GFN1-xTB (tight binding) predicts that Al4As3P (Pm-3m) has a volume per atom of 16.6 Å3/atom.
MACE-MPA-0 (machine-learned potential) predicts that a (101)-oriented surface of tetragonal YTi2S4I (P4/mmm, no. 123) (4.1-Å-thick slab) has a surface formation energy of 0.22 J/m2.
DFT-PBEsol gives Sb substituting for Sn (site 2 of 2) in Sn3GeO8 (Immm) (1 in 6) an a of 6.313 Å, a lattice constant b of 6.673 Å, a c-axis length of 6.661 Å, a mean distance between the dopant and its 6 nearest neighbours of 2.054 Å and a change in cell volume per atom of 1.555 %.
PET-OMat-S (machine-learned potential) gives a (11-20)-oriented surface of rhombohedral ordered In0.6Al0.4As0.2Sb0.8 (R3m, no. 160) (8.9-Å-thick slab) a surface formation energy of 0.35 J/m2.
DFT-PBE gives a (110)-oriented surface of cubic copper (Fm-3m, no. 225) (6.3-Å-thick slab) a DOS within ~0.2 eV of E_F of 0.285 states/eV per atom.
DFT-PBEsol predicts that B6As (R-3m) has a D_calc of 3.610 g/cm^3, a mean nearest-neighbor separation of 1.782 Å, an a of 6.131 Å, a c-axis length of 11.85 Å and a mean nearest-neighbour (NN) distance of arsenic for a coordination number of 3 of 1.996 Å. When it is measured, the density is 3.59 g/cm³ (boron carbide type, rhombohedral, 300 K, pycnometric) and a = 6.142, c = 11.892 Å (rhombohedral, hexagonal axes).
PET-MAD-S 1.6 (machine-learned potential) predicts that RuPt4 (I4/mmm) has a modulus of rigidity (Hill average) of 70.17 GPa, an aggregate Young's modulus Y (VRH) of 191.2 GPa, a single-crystal elastic constant C11 of 342.1 GPa, a single-crystal elastic constant C12 of 167.4 GPa, a single-crystal elastic constant C13 of 189.3 GPa and a single-crystal elastic constant C33 of 313.3 GPa.
PET-OMat-S+D3(BJ) (machine-learned potential) predicts that monoclinic ordered SnS0.5Se1.5 (P2_1/m, no. 11) has a volume per atom of 25.1 Å3/atom.
WC predicts that Ru2ZnSi (P4/mmm) has a DOS within ~0.2 eV of E_F of 0.882 states/eV per atom and an average Fermi velocity of 3.890 10⁵ m/s.
DFT-PBE gives a (100)-oriented surface of tetragonal niobium phosphide (I4_1md, no. 109) (10.0-Å-thick slab) a surface formation energy of 2.64 J/m2.
DFT-PBE gives Nb2AlC MAX phase (P6_3/mmc, no. 194) a DOS within ~0.4 eV of E_F of 0.352 states/eV per atom.
DFT-PBEsol predicts that neutral interstitial O (O_{i}) in orthorhombic strontium lead titanium oxide (SrPbTi2O6) (Amm2, no. 38) (30-atom supercell, referenced to the pure elements) has a ΔE_f of 1.43 eV.